DFT results

La2AsBr2 [R-3m, #166] | vdW-DF3-opt2 | average volume per atom: 31.9 Å^3/atom
InSCl [P3m1] | r2SCAN+rVV10 | average volume per atom: 27.7 Å^3/atom